Simulation summary

* sodium lutetium sulfide (No. 166), ε_biax = -1.5% in the (0001) plane: PBEsol lowest zone-center optical phonon frequency (negative if imaginary) 124.2 1/cm, orientationally averaged electronic relative permittivity εr,∞ 5.591, static refractive index n(0) averaged over directions 2.365, birefringence Δn (ne − no) -0.349